First-principles data

With r2SCAN+rVV10, we obtain for a freestanding (111)-oriented HfO2 thin film 5 cation layers thick, cut from the ferroelectric orthorhombic Pca2_1 phase (polar along c, each face carrying 4 × 2 F in place of 4 O per 45 Å²) (remark: not checked against measurements) a bulk energy of the parent phase with respect to monoclinic P21/c bulk of 44.8 meV per cation, a vacuum level on the side the polarization points toward minus that on the opposite side of -1.38 eV and a shift in bulk-based ionization potential from the bare-slab value (averaged over both surfaces) of 1.91 eV. With RPBE//rev-vdW-DF2, we obtain for Mo(NH2)F2(ads) on β-Mo2N(001) (Mo/N-term.) (remark: the same calculation in rev-vdW-DF2 missed its lab check) a formation energy taking Mo(s), HF(g), NH3(g) and H2(g) as the reference states of -2.06 eV. With transition-state theory on r2SCAN+rVV10, we obtain for the reaction MoOF4 → MoOF3* + F* at a full inhibitor layer of butanethiol (bound by BuSH → C4H9S* + ½ H2; 5.6 per nm²) on bare TiN(100) surface (1.78 nm² surface unit cell, gas-phase pressure of 10 Pa) (remark: not checked against measurements; from a constrained structure, not a true saddle; its electronic state is in doubt; other bonds change too; the adsorbed precursor is ionized, so this holds only at about one per cell; the inhibitors move aside, over an unknown barrier; the reference layer relaxed to a lower form; the top may be a constrained point on the way into the layer; with estimated vibrations) an activation energy for reaction out of the adsorbed state from the Arrhenius equation at 400 °C of 1.29 eV, a log₁₀ of the Arrhenius prefactor for the surface reaction starting from the adsorbed state, in s⁻¹, at 400 °C of 12.2 and a log10 of the first-order rate constant for reaction of the adsorbed species, in s⁻¹, at 400 °C of 2.5. Calculations on the gas-phase fragmentation of precursor ion BCl(PH3)⁺ to product ion BCl⁺ and neutral PH3 with ωB97M-V//ωB97X-D3(BJ) (remark: not checked against measurements) yield an energy change on dissociation at 0 K of 2.84 eV.